Simulation summary

## monoclinic lithium molybdenum oxide (Li₉Mo₁₃O₂₄) (C2/m)
r²SCAN+U results
theoretical band gap: 3.10 eV

## tetragonal ordered Ba₀.₅Sr₀.₅Te (210) (P4/mmm)
r²SCAN+rVV10 results
surface formation energy: 0.52 J/m^2

## monoclinic Sb₈O₁₁ (Cm)
G0W0 with spin-orbit coupling results
theoretical band gap: 3.20 eV

## orthorhombic lithium niobium oxide (LiNb₂O₅) (Cmcm)
r²SCAN results
theoretical band gap: 0.00 eV

## hexagonal tantalum platinum carbide (Ta₄PtC₃) (P6₃/mmc), rich: C
r²SCAN results
E_surf for the lowest-energy termination of the most easily formed face in the C-rich limit: 2.08 J/m^2
WF of the most easily formed facet in its most stable termination at the carbon-rich chemical potential limit: 3.94 eV

## orthorhombic Ta₂NiRhBe₂ intermetallic (Cmcm), (112) surface plane, spin-unpolarized
r²SCAN results
surface formation energy: 2.63 J/m^2

## LaPd5 (P6/mmm)
r²SCAN results
ΔHf: -0.59 eV atom⁻¹

## Y4Ni3Si (Pmm2)
r²SCAN results
bulk modulus B: 80 GPa

## monoclinic cobalt gallium antimonide (Co₉Ga₈Sb₂) (C2/m)
r²SCAN results
V/N: 13.7 Å^3/atom

## monoclinic CaSnGeO₅ (C2/c)
HSE results
ΔHf: -2.15 eV atom⁻¹

## rhombohedral Ca₂Al₂Ge₂Te (R3̄m)
HSE results
theoretical lowest direct bandgap: 0.59 eV
theoretical electronic band gap Eg with SOC included: 0.12 eV

## Mn6In2B (Fm-3m)
r²SCAN results
magnetic moment per atom: 0.00 Bohr magnetons per atom

## monoclinic Mg₃₅Mn₄GeO₄₀ (Cm)
r²SCAN+U results
V/N: 9.6 Å^3/atom

## tetragonal barium indium aluminum oxide (Ba₂InAlO₅) (P4/ncc)
HSE results
theoretical band gap: 2.92 eV

## Rb2In3Re5O20 (I-4)
r²SCAN results
magnetic moment per atom: 0.00 Bohr magnetons per atom

## monoclinic EuY₁₇Ga₅SiO₃₆ (Cm)
HSE results
theoretical band gap: 1.28 eV